| Formula | Space group | Case | Method | Distance from the Bi atom to its nearest neighbour, N (charge +4) [Å] | Displacement of the Bi atom from the lattice site (charge +4) [Å] | Distance from the Bi atom to its nearest neighbour, N (charge 0) [Å] | Displacement of the Bi atom from the lattice site (charge 0) [Å] | Distance from the Bi atom to its nearest neighbour, N (charge -2) [Å] | Displacement of the Bi atom from the lattice site (charge -2) [Å] |
|---|---|---|---|---|---|---|---|---|---|
| Ta3N5 | Cmcm | Bi on Ta's site, on the 4c site with 6 N neighbours at a mean 2.08 Å | DD-RSH-CAM | 2.12 | 0.71 | 2.09 | 0.09 | 2.17 | 0.09 |